(100)-oriented Si slab with a 2×1 reconstruction and every dimer atom singly terminated by Br, one impact of a neutral 50 eV Ar atom, incident at 30° from the normal, on a line that passes 1.79 Å from Br 2.1 Å above the top and 1.40 Å from Si at the top, slab at 0 K by RPBE molecular dynamics (remark: not checked against measurements; one trajectory, not a mean) => Ar projectile depth at deepest penetration (from the topmost host atom, positive downward) 0.44 Å, maximum kinetic energy of any recoiling slab atom 24.55 eV